Hf4AuS8 in I-4m2, neutral Au interstitial, 26-atom cell / DFT (r2SCAN) / largest shift of a host atom: 0.073 Å
Bi2Ge2O7 in C2/m, No. 12, S dopant on an O site (S(O)) (site 2 of 3), 1 out of 21 / hybrid DFT (HSE06) / calculated widest gap near the Fermi level: 3.168 eV / calculated gap between filled and empty levels: 3.168 eV